{"compound": "CaCu2F12", "space_group": "P-4m2", "method": "r²SCAN+rVV10", "⟨q_Bader⟩(Ca) [e]": 1.74, "⟨q_Bader⟩(Cu) [e]": 1.90, "⟨q_Bader⟩(F) [e]": -0.46}
{"compound": "RbScHBP2O9", "space_group": "P-1", "method": "DFT (r2SCAN)", "⟨q_Bader⟩(Rb) [e]": 0.90, "⟨q_Bader⟩(Sc) [e]": 2.22, "⟨q_Bader⟩(H) [e]": 0.61, "⟨q_Bader⟩(B) [e]": 2.46, "⟨q_Bader⟩(P) [e]": 3.90, "⟨q_Bader⟩(O) [e]": -1.55}
{"compound": "Al1 O7 Sb1 Sr3", "space_group": "I4mm, no. 107", "method": "DFT (r2SCAN)", "⟨q_Bader⟩(Sr) [e]": 1.60, "⟨q_Bader⟩(Al) [e]": 2.57, "⟨q_Bader⟩(Sb) [e]": 3.15, "⟨q_Bader⟩(O) [e]": -1.50}
{"compound": "In1 La3 Zn1", "space_group": "Cmcm, no. 63", "method": "DFT (r2SCAN)", "⟨q_Bader⟩(La) [e]": 0.85, "⟨q_Bader⟩(Zn) [e]": -1.05, "⟨q_Bader⟩(In) [e]": -1.50}
{"compound": "F6 Ge2 Sr1", "space_group": "C2/m, no. 12", "method": "r²SCAN+rVV10", "⟨q_Bader⟩(Sr) [e]": 1.76, "⟨q_Bader⟩(Ge) [e]": 1.48, "⟨q_Bader⟩(F) [e]": -0.79}
{"compound": "MgSn5Br12", "space_group": "C2/m", "method": "r²SCAN+rVV10", "⟨q_Bader⟩(Mg) [e]": 1.72, "⟨q_Bader⟩(Sn) [e]": 1.18, "⟨q_Bader⟩(Br) [e]": -0.63}
{"compound": "ZrAuZn", "space_group": "P-62m", "method": "DFT (r2SCAN)", "⟨q_Bader⟩(Zr) [e]": 1.73, "⟨q_Bader⟩(Au) [e]": -1.73, "⟨q_Bader⟩(Zn) [e]": 0.00}
{"compound": "C2 N1 Nb6", "space_group": "P-3m1, no. 164", "method": "DFT (r2SCAN)", "⟨q_Bader⟩(Nb) [e]": 0.93, "⟨q_Bader⟩(C) [e]": -1.90, "⟨q_Bader⟩(N) [e]": -1.77}